Computed values

| compound | space group | case | functional | remark | result |
|---|---|---|---|---|---|
| orthorhombic Ta4WMoCu2 | Amm2, #38 | - | hybrid DFT (HSE06) | - | theoretical band gap 0.00 eV |
| VPd2Pt | P4/mmm | -2.4% biaxial strain in the (100) plane, other dimensions held | DFT (PBEsol) | - | theoretical band gap 0.00 eV |
| monoclinic Cu2HfS3 | P2_1/m, #11 | - | PET-OMat-S (machine-learned potential) | - | enthalpy of formation -0.88 eV atom⁻¹ |
| NiIn4 | Pm-3m | - | DFT-LDA | doubtful: it includes the strain energy of another functional's geometry | enthalpy of formation 0.01 eV atom⁻¹ |